Calculated properties

Sn2S3Se, sheet
functional: GGA-PBEsol
remark: doubtful
CBM depth below vacuum: 5.19 eV

MoVN2 (space group P4/mmm)
functional: GGA-PBE
V/N: 9.6 A^3/atom

CaZnO2 (space group R3m, rhombohedral), R3m order with 38% unlike pairs
functional: r²SCAN
computed band gap Eg: 2.91 eV

Ge3SSeTe (space group P3m1, trigonal)
functional: MS2
heat of formation: -0.14 eV per atom